Computed values

tBuNH2 adsorbed on Ru(0001), with a quarter layer of O in hcp hollows (2×2) (coverage 0.99 per nm², intact) was studied in r2SCAN+rVV10, where its net Bader charge on the adsorbate equals 0.16 e and its work function change on adsorption equals -1.09 eV.